Calculated properties

At the PET-OMat-S (machine-learned potential) level, the (11$\bar{2}$0) surface of rhombohedral Ba$_2$N (dibarium nitride) (R$\bar{3}$m) (7.9 Å film) shows a surface energy of 0.11 J m-2.

According to PBEsol, the (11-20) surface of Zn4SSe2Te (R3m) (4.0 Å film) has a surface energy of 0.29 J m-2.

According to PET-OMat-S (machine-learned potential), the (110) surface of Sr3In4Ge2 (C2/m) (12.9 Å film) has a surface energy of 0.57 J m-2.

At the HSE06 level, tetragonal LaRuIrB$_2$(100) (I$\bar{4}$m2) (5.9 Å film) (remark: doubtful: it includes the strain energy of another functional's geometry) shows a surface energy of 2.32 J m-2.

According to r2SCAN+SOC, orthorhombic IrPTe(010) (Pca2$_1$) (12.1 Å film) (remark: doubtful: it includes the strain energy of another functional's geometry) has a surface energy of 0.81 J m-2.

At the LDA+U level, trigonal Ta$_2$VO$_6$(11$\bar{2}$0) (P$\bar{3}$1m) (5.2 Å film) (remark: doubtful: it includes the strain energy of another functional's geometry) shows a surface energy of 1.83 J m-2.

According to r2SCAN+rVV10, the (100) surface of Mg2Rh2Al (P4/mbm) (12.6 Å film) (remark: doubtful: it includes the strain energy of another functional's geometry) has a surface energy of 2.11 J m-2.

According to LDA, hexagonal Cs$_2$AgAuTe$_2$(11$\bar{2}$0) (P$\bar{6}$m2) (7.1 Å film) (remark: doubtful: it includes the strain energy of another functional's geometry) has a surface energy of 0.36 J m-2.

According to SOGGA, hexagonal BeZn$_2$STe$_2$(10$\bar{1}$0) (P6$_3$mc) (10.4 Å film) has a surface energy of 0.28 J m-2.

At the HSE12s level, the (110) surface of MgAg2Cu (Fm-3m) (4.4 Å film) (remark: doubtful: it includes the strain energy of another functional's geometry) shows a surface energy of 0.86 J m-2.

According to PET-OMAD-S (machine-learned potential), orthorhombic Ta$_6$W$_5$Mo(010) (Immm) (13.6 Å film) has a surface energy of 3.08 J m-2.

At the PBEsol level, tetragonal CoAl$_3$(100) (P4$_2$/mnm) (6.2 Å film) shows a surface energy of 2.09 J m-2.